Computed values

N12 run on MgLaSn2 (I-42m), Sr substituting for La (12-fold site), 1 in 8 (remark: doubtful: it includes the strain energy of another functional's geometry) finished: energy of substitution = 1.09 eV